DFT results

With r2SCAN, we obtain for CuFe2CoNi (space group P4mm) a calculated band gap of 0.00 eV. Calculations on AgH4WNS4 (space group No. 82) with DD-RSH-CAM yield a calculated band gap of 3.11 eV.